| crystal | theory | remark | result |
|---|---|---|---|
| P63/mmc VP(10-10) on F-43m ZnSe(110) | r²SCAN+rVV10 with HSE06 band edges | this method failed a lab check: a barrier's change between two metals on one substrate | Schottky barrier height for electrons 0.933 eV; Schottky barrier height for holes 1.41 eV |
| orthorhombic ScGe2(010)/cubic CeO2(110) interface | r²SCAN+rVV10 with HSE06 band edges | this method failed a lab check: a barrier's change between two metals on one substrate | Schottky barrier height for electrons 0.717 eV; Schottky barrier height for holes 2.76 eV |
| P6/mmm TiB2(0001) on I41/a CaMoO4(101) | r²SCAN+rVV10 with HSE06 band edges | this method failed a lab check: a barrier's change between two metals on one substrate | Schottky barrier height for electrons 0.332 eV; Schottky barrier height for holes 4.49 eV |
| CoAl/ZnSe(110) | r²SCAN with HSE06 band edges | this method failed a lab check: a barrier's change between two contacts on one III–V crystal; this method failed a lab check: a barrier's change between two nitrides or other such compounds on Si or Ge | Schottky barrier height for electrons 1.09 eV; Schottky barrier height for holes 1.20 eV |
| Fd-3m Fe3O4(110) on P42/mnm MnF2(100) | r²SCAN+rVV10 with HSE06 band edges | this method failed a lab check: a barrier's change between two metals on one substrate | Schottky barrier height for electrons 2.33 eV; Schottky barrier height for holes 2.49 eV |
| P63/mmc Mg(0001) on P63/mmc MnTe(0001) | r²SCAN+rVV10 with HSE06 band edges | this method failed a lab check: a barrier's change between two metals on one substrate | Schottky barrier height for electrons 0.526 eV; Schottky barrier height for holes 0.540 eV |
| P21/m Nb2Se3(10-1) on Fm-3m BaF2(110) | r²SCAN+rVV10 with HSE06 band edges | this method failed a lab check: a barrier's change between two metals on one substrate | Schottky barrier height for electrons 4.33 eV; Schottky barrier height for holes 4.50 eV |
| TiSi on AlP(110) | r²SCAN with HSE06 band edges | this method failed a lab check: a barrier's change between two contacts on one III–V crystal; this method failed a lab check: a barrier's change between two nitrides or other such compounds on Si or Ge | Schottky barrier height for electrons 0.544 eV; Schottky barrier height for holes 1.71 eV |
| TaN(11-20) [P-62m]/cubic InP(100) interface | r²SCAN+rVV10 with HSE06 band edges | this method failed a lab check: a barrier's change between two metals on one substrate | Schottky barrier height for electrons 0.814 eV; Schottky barrier height for holes 0.568 eV |
| hexagonal Cd(0001)/monoclinic HfZrO4(102) [ferroelectric hafnia (210)] interface | r²SCAN+rVV10 with HSE06 band edges | this method failed a lab check: a barrier's change between two metals on one substrate | Schottky barrier height for electrons 1.87 eV; Schottky barrier height for holes 3.85 eV |
| KCl(001) covered by Zr(0001) | r²SCAN+rVV10 with HSE06 band edges | - | Schottky barrier height for electrons 1.81 eV |
| orthorhombic FeAl3Si2(100)/monoclinic ZrO2(110) interface | r²SCAN+rVV10 with HSE06 band edges | this method failed a lab check: a barrier's change between two metals on one substrate | Schottky barrier height for electrons 1.17 eV; Schottky barrier height for holes 4.03 eV |
| P63/mmc Cd(0001) on Ia-3 Y2O3(110) | r²SCAN+rVV10 with HSE06 band edges | this method failed a lab check: a barrier's change between two metals on one substrate | Schottky barrier height for electrons 2.10 eV; Schottky barrier height for holes 3.58 eV |
| cubic Nb3Ge(100)/trigonal Ge2Sb2Te5(0001) interface, lattice match 2 | r²SCAN+rVV10 with HSE06 band edges | this method failed a lab check: a barrier's change between two metals on one substrate | Schottky barrier height for electrons 0.199 eV; Schottky barrier height for holes 0.133 eV |
| LiNbO3(11−20) covered by Au(001) | r²SCAN+rVV10 with HSE06 band edges | - | Schottky barrier height for electrons 1.07 eV |
| tetragonal ZrS(001)/cubic BaS(100) interface | r²SCAN+rVV10 with HSE06 band edges | this method failed a lab check: a barrier's change between two metals on one substrate | Schottky barrier height for electrons 0.769 eV; Schottky barrier height for holes 2.30 eV |
| tetragonal zirconia-structured ZrO2(101) covered by Co(0001) | r²SCAN+rVV10 with HSE06 band edges | - | Schottky barrier height for electrons 1.96 eV |
| YF3(001) covered by In(101) | r²SCAN+rVV10 with HSE06 band edges | - | Schottky barrier height for electrons 3.92 eV |
| R-3m Y2C(0001) on P63mc InN(0001)A | r²SCAN+rVV10 with HSE06 band edges | this method failed a lab check: a barrier's change between two metals on one substrate | Schottky barrier height for electrons -0.0463 eV; Schottky barrier height for holes 0.731 eV |
| Sb2O3(100) covered by Cu(111) | r²SCAN+rVV10 with HSE06 band edges | - | Schottky barrier height for electrons 1.20 eV |
| orthorhombic Pd3Te2(010)/cubic BAs(110) interface | r²SCAN+rVV10 with HSE06 band edges | this method failed a lab check: a barrier's change between two metals on one substrate | Schottky barrier height for electrons 1.45 eV; Schottky barrier height for holes 0.301 eV |
| Fddd TiSi2(001) on P-3m1 CaMg2As2(10-11) | r²SCAN+rVV10 with HSE06 band edges | this method failed a lab check: a barrier's change between two metals on one substrate | Schottky barrier height for electrons 0.785 eV; Schottky barrier height for holes 1.06 eV |
| Pm-3m Ni3Ge(110) on Fm-3m K2SnCl6(110) | r²SCAN+rVV10 with HSE06 band edges | this method failed a lab check: a barrier's change between two metals on one substrate | Schottky barrier height for electrons 0.00460 eV; Schottky barrier height for holes 3.69 eV |
| Pt2Ge/GaSb(100) | r²SCAN with HSE06 band edges | this method failed a lab check: a barrier's change between two contacts on one III–V crystal; this method failed a lab check: a barrier's change between two nitrides or other such compounds on Si or Ge | Schottky barrier height for electrons 0.423 eV; Schottky barrier height for holes 0.115 eV |